According to DFT-HSE06, Ba on Mo's site in 2H-MoS2 (P63/mmc) (remark: not converged with the cell's size) has a (0/-1) CTL above the VBM of 0.17 eV and a (0/-1) CTL below the CBM of 1.28 eV.